Computed values

r2SCAN+rVV10 predicts that Sb$_3$Te$_5$ [P-3m1] has a formation enthalpy of -0.12 eV atom⁻¹.
r2SCAN+rVV10 predicts that Ba2Hg6Sc3CrOs4O24 [R-3] has a formation enthalpy of -1.77 eV atom⁻¹.
DFT (r2SCAN) gives WFe$_2$ [P6$_3$/mmc] a formation enthalpy of 0.13 eV atom⁻¹.
r2SCAN+rVV10 gives PtGaTaTe$_5$ [P31m] a formation enthalpy of -0.38 eV atom⁻¹.
r2SCAN+rVV10 predicts that SnNbF$_6$ [Cmce] has a formation enthalpy of -3.00 eV atom⁻¹.
r2SCAN+U gives Li$_{11}$FeCr$_2$Ti$_4$O$_{18}$ [C2/m] a formation enthalpy of -2.65 eV atom⁻¹.
DFT (r2SCAN) gives Gd$_4$PdO$_7$ [C2/m] a formation enthalpy of -3.16 eV atom⁻¹.
DFT (r2SCAN) gives CuGa2VN4 [P2221] a formation enthalpy of -0.59 eV atom⁻¹.